First-principles data

| Formula | System | Theory | Remark | Result |
|---|---|---|---|---|
| hydroxylated (101) surface of α-cristobalite SiO2 with 4.9 single silanol groups nm⁻² | etch step (*O)3Si(OH) + FNO(g) → (*O)3SiF + OH(NO)(g) (FNO replacing OH), 1.63 nm² cell | r2SCAN+rVV10 | not checked against measurements | adsorption energy of the unreacted molecule (negative = exothermic) -0.51 eV; reaction energy at infinite separation of both reactants and products -0.43 eV; minimum ΔE_rxn over the sites sampled (separated reactants → separated products) -0.52 eV; reaction energy with products still adsorbed, relative to the separated reactants -0.82 eV; E_des of the gaseous product 0.40 eV |
| N(CH3)3 adsorbed on Al-terminated RuAl(100) | - | RPBE//rev-vdW-DF2 | the same calculation in rev-vdW-DF2 missed its lab check | adsorbate binding energy (negative = attractive) -0.17 eV; formation energy referenced to gas-phase CH4, NH3 and H2 2.99 eV |
| SiH3Br(ads) → SiH3(ads) + Br(ads) on TiSi2(111) (C54 phase, Si termination, Si precoverage 17.6 nm⁻²) | 1.36 nm² cell | RPBE//rev-vdW-DF2 | the surface itself rearranges; the layer rearranges into a lower form than its reference; the layer has a lower arrangement that the search missed; counts from the reactant's rearranged layer; the search may have missed a lower arrangement of the layer; the reactant is unbound in this method, so this means little | transition-state energy relative to the adsorbed reactant 0.57 eV |
| zinc-blende gallium(III) phosphide | Si substituting for P, charge -1, no free-carrier scattering | r2SCAN + T-matrix and Boltzmann transport | this method missed its lab check on dopants that give free carriers; the defect's scattering is probably a little low | critical defect density nc for a 10% loss of lattice thermal conductivity (LTC) at 300 K 7e+19 cm⁻³ |